{"compound": "the reaction HCOOH* → COOH* + H* on Mo(110) precovered with 1.1 PhMe per nm²", "system": "1.75 nm² cell", "method": "rev-vdW-DF2", "remark": "this method missed its lab check on clean surfaces' barriers; the barrier may be too high, as the path starts above the reactants' lowest state; the clean surface's cell may differ in width", "ΔE_TS relative to the clean surface (gas-phase reference for both) [eV]": -0.05}
{"compound": "a-GaZnO (Ga:Zn = 1:5)", "system": "O atom (bonded to 4 Zn; 2.87 Å from the defect) at an O vacancy holding one H (charge -1; as H on metal; the missing O was bonded to 2 Ga and 1 Zn; nearest metals Ga at 1.6 Å, Zn at 2.0 Å, Ga at 2.9 Å, Zn at 3.0 Å and Zn at 3.3 Å)", "method": "HSE06 on r²SCAN geometries", "remark": "such values missed their lab check; a learned potential made the glass; metals trap two of the electrons, and in HSE06 such forms are almost never as stable as charge +1", "nuclear quadrupole coupling constant C_Q of ¹⁷O [MHz]": 2.49}
{"compound": "fluorinated monoclinic HfO2(-111), with 18.3 F per nm²", "system": "reaction Hf(Me2amd)* + F* + H(Me2amd)(g) → Hf(Me2amd)2* + HF(g) (Me2amd = N,N'-dimethylacetamidinate) at a top Hf atom (originally bonded to 6 F; already out on the surface, 6.3 Å from its lattice site), in a rebuilt form of the surface, 1.31 nm² cell", "method": "RPBE//r²SCAN+rVV10", "remark": "not checked against measurements; includes a rearrangement of the surface; the surface has many rebuilt forms, and lower ones may exist; the surface is metastable, as it has a lower form", "energy change on ligand uptake [eV]": 0.05}
{"compound": "Si2 Zr1", "space_group": "No. 63", "system": "Pt diffusion via vacancies, on Zr's site, paired with a vacancy of Zr, axes c < a < b", "method": "PBEsol on r²SCAN geometries", "remark": "not checked against measurements; a lower resting form in this method isn't counted; activation energies built on it missed their lab check", "migration barrier E_m (∥ [100]) [eV]": 3.47, "in-plane (010) migration barrier, upper bound [eV]": 3.87, "upper bound on the 3D migration barrier [eV]": 4.89, "highest transition-state energy among the impurity hops, referenced to the ground-state impurity–vacancy complex [eV]": 3.47}
{"compound": "corundum (Al2O3)", "system": "substitutional Co impurity at the Al site, net spin 0 μB at charge 0 and 1 μB at charge -1, in a metastable form at charge -1", "method": "HSE06", "remark": "a lower electronic state was found; such values missed their lab check", "Franck–Condon shift d_FC in charge state 0, from the geometry of charge state -1 [eV]": 1.44, "Huang–Rhys S of the final charge state 0 after a vertical transition at the geometry of charge state -1": 19, "effective vibrational quantum ħΩ at charge 0 along the generalized coordinate Q between charge states 0 and -1 [meV]": 69, "Franck–Condon shift d_FC in charge state -1, from the geometry of charge state 0 [eV]": 1.49, "Huang–Rhys S of the final charge state -1 after a vertical transition at the geometry of charge state 0": 20, "effective vibrational quantum ħΩ at charge -1 along the generalized coordinate Q between charge states 0 and -1 [meV]": 66}
{"compound": "substitutional Rh at a site 0.7 Å below the Ru(10-10) surface", "method": "rev-vdW-DF2", "remark": "this method missed its lab check on pure metals", "formation energy of substitutional Rh on the Ru site (referenced to the elemental solids) [eV]": -0.15, "segregation energy E_seg with respect to the same type of site at a depth of 4.6 Å (negative if this site is favoured) [eV]": -0.09}
{"compound": "5-fold site on the ScF3(100) surface", "system": "ligand transfer F* + AlCl(CH3)2 → Cl* + AlF(CH3)2, which hands Cl to a top Sc atom (originally bonded to 5 F; already with 1 Cl in place of as many F), 1.62 nm² cell", "method": "ωB97M-V//r²SCAN+rVV10", "remark": "not checked against measurements", "lowest bound-state energy found, referenced to the separated reactants [eV]": -2.45}
{"compound": "Rh1 Si1", "space_group": "No. 62", "system": "Ni diffusion via vacancies, on Rh's site, paired with a vacancy of Rh, axes b < a < c", "method": "r2SCAN", "Bader charge on Ni at the saddle point [e]": -0.26, "magnetic moment of Ni at the transition state [Bohr magnetons]": 0, "transition-state relaxation volume [Å3]": -2.5, "d_min(Ni-Si) at the TS [angstrom]": 2.12, "d_min(Ni-Rh) at the TS [angstrom]": 2.52}
{"compound": "the gas-phase oxidative addition RhCl3 + N2H4 → Rh(NH2)2Cl3", "method": "transition-state theory with Eckart tunneling on PW6B95-D3(BJ)//ωB97X-D3(BJ)", "remark": "the same calculation in ωB97M-V missed its lab check on rates; a ground state's spin is unsure; spin-contaminated; may be far slower at low pressure; the pair may be trapped as a complex", "log10 of the high-pressure-limit rate constant (cm³ molecule⁻¹ s⁻¹) at 100 °C": -15.3, "log10 of the high-pressure-limit rate constant (cm³ molecule⁻¹ s⁻¹) at 200 °C": -15.1, "log10 of the high-pressure-limit rate constant (cm³ molecule⁻¹ s⁻¹) at 300 °C": -14.9, "log10 of the high-pressure-limit rate constant (cm³ molecule⁻¹ s⁻¹) at 400 °C": -14.7}
{"compound": "Pd", "space_group": "No. 225", "system": "Ar–vacancy complex, Ar next to 12 Pd", "method": "PBEsol on rescaled r²SCAN geometries", "remark": "not checked against measurements; run without spin, though r2SCAN would give the crystal moments; the small cell strains the interstitial, raising its energy", "ZPE-uncorrected E_bind(Ar_i–vacancy) with attraction taken as positive [eV]": 5.67, "Ar–vacancy binding energy (relative to interstitial Ar, positive for attraction, with r2SCAN ZPE correction) [eV]": 5.68}
{"compound": "clean Ir(111)", "system": "C atom (bonded to H, 2 C and Ru; C-C 1.50 Å, C-Ru 2.16 Å) of intact adsorbed RuCp2, coverage 0.98 per nm²", "method": "PBEsol ΔSCF on r²SCAN+rVV10 geometries", "remark": "its lab check passed, but had no case like this; partly dissociated, with a bond stretched by over 18%; at best metastable, as a reacted form is lower", "C 1s binding energy (referenced to the Fermi level, calibrated to one measured line) [eV]": 283.71}
{"compound": "hydroxylated α-cristobalite SiO2(101) (single silanols, 4.9 OH/nm²)", "system": "band of the antisymmetric Ir-C stretch of CH bonded to two C and Ir (mixed with the skeletal bend at CH bonded to two C and Ir; one mode per cell) at the reacting site after the step O-H* + Ir(MeCp)(chd) → O-Ir(chd)* + MeCpH (chd = 1,3-cyclohexadiene), 1.6 nm² cell", "method": "r²SCAN+rVV10", "remark": "not checked against measurements; the product may have lower forms", "IR band intensity per simulation cell (electric field along the surface normal) [km/mol]": 0.9}